Calculated properties

formula, system, theory, remark, result
bare monoclinic HfO2(-111), "C atom (in C2F3O2; bonded to 2 O and C) of reacted CF3COOH (split into C2F3O2 (on Hf) and H (on O)), coverage 0.76 per nm²", HSE06 ΔSCF on r2SCAN+rVV10 geometries, "its lab check passed, but had no case like this; other products may be lower; less sure, as electrons probably drifted into a level that the hole pulls down", binding energy Eb of the carbon 1s level with respect to the vacuum level of the surface without adsorbates (calibrated to one measured line) 294.66 eV
[Mn(CH2N5)2(H2O)4] dissolved in water, "octahedral, sextet, ligand bound by 2 ring N; ligand, in any protonation state: 5-aminotetrazolate", ωB97M-V/SMD//B3LYP-D4 with no outer waters, -, HOMO energy -8.709 eV; orbital energy of the possibly diffuse LUMO 0.643 eV; solvation free energy (continuum model) -201.8 kJ mol⁻¹; μ 14.43 D